Calculated properties

formula, system, functional, remark, result
amorphous InGaZnO₄ cooled from the melt at 3 K/ps, "O atom (bonded to 2 Ga and 1 Zn; 3.73 Å from the defect) at interstitial H (charge -1; as H on metal; nearest metals In at 1.8 Å, Ga at 1.9 Å, Ga at 2.5 Å, Ga at 2.8 Å and In at 3.8 Å)", r2SCAN meta-GGA, "not checked against measurements; a learned potential made the glass; usually not the lowest form at this charge; includes a lasting rearrangement of the glass; without the cell's charged background, about 0.2 eV higher per unit of positive charge; with the core hole its sign may differ", "O 1s binding energy shift in the initial-state approximation, relative to the O mean in the pristine film 0.07 eV; O 1s BE shift (initial state only, same atom, defective minus pristine) -0.25 eV"
oxygen atom transfer from the adsorbed CH(O)CHCHCHCH ring to the Ru(101̄1) surface to leave adsorbed Cp, -, harmonic transition-state theory on RPBE//rev-vdW-DF2, -, "decadic logarithm of the forward rate coefficient in s⁻¹ at 200 °C 7.6; decadic logarithm of the forward rate coefficient in s⁻¹ at 300 °C 8.6; decadic logarithm of the forward rate coefficient in s⁻¹ at 400 °C 9.3; 300 °C reverse rate constant per site at unit coverages, log10(k/s⁻¹) -3.1"
a-HfO₂ with a surface OH coverage of 6.7 per nm², "reaction HfCl4 → HfCl3* + Cl* at a full inhibitor layer of aniline (bound by aniline + OH* → C6H6N* + H2O; 4.2 per nm²), 1.19 nm² periodic slab model", HSE06-D3(BJ)//r2SCAN+rVV10, not checked against measurements; one patch of a glass that a learned potential made; other bonds change too, energy change of reaction from isolated reactants to adsorbed products 0.70 eV
SiI⁺ formation from gas-phase SiI₂ (e⁻ + SiI₂ → SiI⁺ + I + 2e⁻), -, CCSD(T)//ωB97X-D3(BJ), not checked against measurements, 0 K thermochemical threshold energy 9.93 eV
aqueous cleavage of the Si-O bond of Si(OSi(OH)3)(OH)2-OSi(OH)3 (a cluster model of SiO2) by acid hydrolysis with H3O⁺, "with 3 extra explicit water molecules and 1 M etchant, via an associative route", PBE0-D3(BJ)/SMD//B3LYP-D4, "this method missed its lab check; probably too high, as the hydronium must stay beside the bond", "ΔG_RC relative to isolated reactants (T = 25 °C) 12.5 kJ/mol; Gibbs free energy of the first transition state (Si-O bond formation) relative to the separated reactants at 25 °C 76.3 kJ/mol; Gibbs energy of the addition intermediate at 25 °C measured from the isolated reactants 70.6 kJ/mol; relative Gibbs energy of TS2 at 25 °C (Si-O cleavage and 2 H transfers, separated reactants set to zero) 80.7 kJ/mol; free energy of the product complex with respect to the isolated reactants at 25 °C 40.5 kJ/mol"
bare (110) face of tungsten, "reaction [C4H7O]* + HfCp(NMe2)3 → NMe2* + [C4H7O]Hf(C5H5)(NMe2)2* (HfCp(NMe2)3 = (cyclopentadienyl)tris(dimethylamido)hafnium) at a full inhibitor layer of butanal (bound by butanal → C4H7O* + ½ H2; 4.0 per nm²), 1.48 nm² periodic slab model", rev-vdW-DF2//r2SCAN+rVV10, "not checked against measurements; from a constrained structure, not a true saddle", "transition-state level, with the zero of energy at the separated reactants 4.09 eV; E_a from the adsorbed state 4.64 eV"
Be-substituted rocksalt MgO (6 Be_Mg per 16-f.u. cell), "SQS, no configurational averaging, zero stress, space group: P1, pseudocubic axes: a ≤ b ≤ c", r2SCAN+rVV10, this method missed its lab check; the rock-salt cell is probably only metastable; the rock-salt cell is far from its ideal form, frequency of the a-polarised soft phonon 338 cm^-1; soft-mode frequency along the b axis 156 cm^-1; wavenumber of the soft transverse optical phonon polarised along c 101 cm^-1; Δε_soft/ε_ion along a 0.06; b-axis soft-mode contribution normalized to the b-axis ionic dielectric constant 0.11; soft-mode dielectric strength normalised to the sum over all polar phonons (E ∥ c) 0.15
(0001)-oriented α-Al₂O₃ with its surface hydroxylated to 15.3 bridging OH per nm², "surface O atom (bonded to Al, and to Mo of the adsorbate; 0.6 Å above the adsorbate-free surface's top heavy atom) beside the adsorbed product of the step O-H* + MoF6 → O-MoF5* + HF, θ = 0.73 nm⁻²", PBEsol ΔSCF on r2SCAN+rVV10 geometries, "its lab check passed, but had no case like this; the product may have lower forms; less sure, as electrons probably drifted into a level that the hole pulls down", O 1s XPS peak position on a binding-energy scale zeroed at the adsorbate-free surface's vacuum level and calibrated with one measured line 535.97 eV; ΔBE(O 1s) vs. the substrate peak 1.63 eV
amorphous Ga-Zn-O with Ga:Zn = 2:1, "O atom (bonded to 3 Ga and 1 Zn; 2.94 Å from the defect) at an O vacancy holding one H (charge +1; as H on metal; the missing O was bonded to 2 Ga and 2 Zn; nearest metals Ga at 1.8 Å, Zn at 2.1 Å, Ga at 2.4 Å, Zn at 2.6 Å and Ga at 3.4 Å)", HSE06 on r2SCAN geometries, such values missed their lab check; a learned potential made the glass, oxygen-17 quadrupolar coupling C_Q -3.11 MHz
clean (001) surface of monoclinic WO₃, "ordered monolayer of the thiol C18H38S (R-SH → RS* + H*, R = octadecyl, H* on a surface anion), 1.84 molecules/nm², 1 per cell", rev-vdW-DF2, "not checked against measurements; protons moved, so the layer isn't quite the equation's product", "energy of reaction per attached molecule starting from the unfunctionalised substrate and the gas (negative if downhill) -2.31 eV; areal reaction energy ΔE/A (uncoated surface and gas as reference, ΔE < 0 favorable) -4.3 eV/nm²"
"hydrogenated amorphous silicon, with 10% H", -, DD-PBE0 on r2SCAN+rVV10 cells, a learned potential made the glass, computed band gap including tail states 1.51 eV
monoclinic zirconia, "Te on the O site, O site with Zr coordination number 4 and average bond distance 2.21 Å, supercell moment 1 μB for charge +5, 0 μB for charge +4, metastable atomic arrangement for charge +5", r2SCAN meta-GGA, it has rearranged away from the named sites; one charge is never the lowest (negative U); an unsure charge correction; such energies were too low in their lab check, "E_em^vert (e⁻ capture, initial q = +5) 2.95 eV"